r²SCAN+rVV10 gives the reaction NH3(g) → NH2* + H* (dissociative adsorption; NH2 goes to the Ga atom and H to the N atom) at two bonded surface atoms (bare Ga and bare N) on GaN (10-10) (clean, 1 Mg in nearest like top-layer site not bonded to reaction site) (periodic surface cell, 1.32 nm²) a Bader charge of the reacting Ga atom at the transition state of 1.68 e and a Bader charge of the reacting H atom at the transition state of 0.50 e. PBEsol on HSE06 geometries predicts that the Li-Sc pair (Li_Al–Sc_Al) in aluminum nitride (AlN) (charge 0, spin 1, about Cs symmetry, nucleus: N with 4 Al at 1.88 to 1.90 Å, 2.92 Å from the atom with the most spin, mean of 2 alike) has a ¹⁴N isotropic hyperfine coupling constant of 0.84 MHz, a ¹⁴N anisotropic hyperfine constant b (A∥ = a + 2b) of 1.37 MHz, a ¹⁴N NQCC of 0.17 MHz and an integrated spin magnetization in the atom's Voronoi volume of 0.050 electrons. DFT (r2SCAN) predicts that the O-O pair (O_As–O_As) in aluminum arsenide (AlAs) (charge +2, C2v symmetry, atom: the other of the defect's two O, with 3 Al as neighbours) (remark: further local modes may be missing) has an Einstein wavenumber ν̃_E in the stiffest direction with the remaining atoms held fixed of 441 cm-1, an Einstein wavenumber along the intermediate principal axis (all other atoms fixed) of 413 cm-1 and a ν̃_E (softest axis, all other atoms fixed) of 323 cm-1. DFT-PBEsol gives bcc W Σ3 (112)[1-10] symmetric tilt grain boundary containing Al solute (area per solute atom of 0.74 nm²) (remark: the same calculation in r2SCAN missed its lab check) a ΔE_seg for the most stable segregation site, bulk W substitutional reference (negative = attractive) of -0.12 eV. ωB97M-V//r²SCAN+rVV10 predicts that tBuNH2 adsorbed on Si(111), with one H on each top Si atom (coverage 0.87 per nm², intact) (remark: not checked against measurements) has an adsorbate binding energy E_b (more negative = stronger binding) of -0.31 eV. r²SCAN molecular dynamics gives the recoil ejection of SiO3 from the surface of bare β-Si3N4(10-10) after 2 N → 3 O substitution at 6.0 nm⁻² (SiO3 kicked as a unit along the outward surface normal, shared ligands included, bound by 1 Si-O and 3 O-Si bonds, Si 2.42 Å below the topmost atom, 1.32 nm² supercell, T = 0 K) (remark: not checked against measurements) an estimated outward kinetic energy of the ejected SiO after a recoil of 29.67 eV of 0.40 eV. DFT (r2SCAN) predicts that polar orthorhombic (Pca21) ZrO2 with Ca on 6.25% of the cation sites and W on 6.25% of the cation sites (zero pressure, single Zr28Ca2W2O64 SQS realization, uniform (no nucleation or domain walls) switching through the tetragonal phase) (remark: not checked against measurements) has a ferroelectric switching energy barrier of 17.2 meV per formula unit, an energy offset of the reversed-polarization state from the starting state, without dopant migration of -8.6 meV per formula unit and a half of the polarisation reversal 2P_s along the c-axis of 49.7 μC/cm2. rev-vdW-DF2//r²SCAN+rVV10 predicts that the etch step (*Ge)SiBr3 + HCl(g) → *GeH + SiBr3Cl(g) (HCl breaking the last Si-Ge back bond) on Ge(111), with one H on each top Ge atom (1.25 nm² cell) (remark: not checked against measurements) has an energy change on adsorption of the intact reactant (negative if bound) of -0.20 eV, a ΔE (separated reactants → separated products) of -0.08 eV, a ΔE (separated reactants → adsorbed products) of -0.43 eV and a desorption energy E_des of the volatile product of 0.34 eV. r²SCAN+rVV10 gives the band of the antisymmetric Si-O stretch of O bonded to two Si (one mode per cell) at the reacting site before the step O-SiH3* + H2O → O-SiH2(OH)* + H2 (earlier: SiH3(NiPr2) binds at O-H and loses NiPr2 as HNiPr2) on hydroxylated (101) face of α-cristobalite SiO2 with 4.9 OH nm⁻² present as single silanols (supercell cross-section 1.6 nm²) (remark: not checked against measurements) an IR band intensity per simulation cell (electric field along the surface normal) of 230 km/mol. PBEsol on r²SCAN geometries gives K diffusion by exchange with a vacancy in rhodium aluminide (RhAl) [Pm-3m] (substitutional on the Rh site, paired with V_Rh) (remark: not checked against measurements; an upper bound; activation energies built on it missed their lab check) a barrier to long-range 3D migration of 3.29 eV and a maximum saddle-point energy of the dopant-moving jumps, with the lowest dopant–vacancy pair as zero of 0.63 eV. DFT (r2SCAN) predicts that an O atom (bonded to 2 In, 1 Ga and 1 Zn; 2.96 Å from the defect) at an O vacancy holding two H (charge 0; as two H on metals; the missing O was bonded to 1 In, 1 Ga and 2 Zn; nearest metals In at 2.1 Å, Zn at 2.1 Å, Zn at 2.1 Å, Ga at 2.5 Å and Zn at 3.4 Å) in amorphous mixed oxide of indium, gallium and zinc in the atomic proportions 1:1:2 (remark: such values missed their lab check; a learned potential made the glass; the sign means little, as η is near 1) has an electric quadrupole coupling constant C_Q of the O-17 nucleus of -2.32 MHz and an electric field gradient asymmetry parameter of 0.99. r²SCAN on HSE06 geometries gives the Li-Zn pair (Li_Zn–Zn_Ga) in IGZO (InGaZnO4) [P2/m] (Ga and Zn ordered in rows, charge -1, spin 1/2, about C1 symmetry, nucleus: O with 1 Li at 1.95 Å and 3 In at 2.12 to 2.14 Å, 2.81 Å from the atom with the most spin) (remark: in a test radical the isotropic part was over 25% off the all-electron value) an isotropic hyperfine interaction with the oxygen-17 nucleus of -9.84 MHz and a uniaxial hyperfine constant b of the oxygen-17 nucleus (A∥ = a + 2b) of -7.49 MHz.